Simulation summary

Zr diffusion along the Σ13 (320)[001] symmetric tilt grain boundary in fcc Cu was studied in r2SCAN (remark: this method missed its lab check; may depend on the cell's width), where its zirconium interstitial or interstitialcy migration barrier in the [2-30] direction equals 2.25 eV.